Computed values

formula; space group; functional; E_form [eV atom⁻¹]
YRhAu2; P4/mmm; LAK; -0.67